Computed values

* HfTaNb4N6 [Pm], -3.6% uniaxial strain along [010]: PET-OMAD-S (machine-learned potential) average volume per atom 10 Å3/atom
* HfTaC2 [P4/mmm]: PET-MAD-S 1.6 (machine-learned potential) bulk modulus 241 GPa
* BaCaF4 [R-3m], +0.75% biaxial strain in the (11-20) plane: PBEsol computed band gap 6.4 eV
* TiPtSi [Pnma], ε_biax = +3% in the (001) plane: MACE-MPA-0 (machine-learned potential) E(ε) − E(0) 22.09 meV atom⁻¹, average in-plane stress (σ_xx + σ_yy)/2 (tensile > 0) 7.335 GPa
* ordered In0.5Ga0.5P [P3m1], ε_biax = +2.4% in the (0001) plane: HSE06@PBE computed smallest valence-to-conduction band gap at the same k-point 1.125 eV; vs measured: unstrained In0.5Ga0.5P (alloy, F-43m): band gap 1.9 eV (298 K, direct, random alloy (disordered Ga/In))
* Na6SiWO8 [P2], ε_biax = +0.5% in the (100) plane: PET-OMAD-S (machine-learned potential) E(ε) − E(0) 0.238 meV atom⁻¹, average in-plane stress (σ_xx + σ_yy)/2 (tensile > 0) 0.645 GPa
* Mg7SeSTe5 [Cm]: PET-MAD-S 1.6 (machine-learned potential) (remark: without LO-TO splitting) top zone-centre optical mode 330 cm^-1
* PbPd3Te4 [Pmmm]: MACE-MPA-0 (machine-learned potential) (remark: doubtful: it relaxed to a cell whose proportions differ from the given one's by over 8%) G_VRH 8.26 GPa, Hill-averaged Young's modulus 23.42 GPa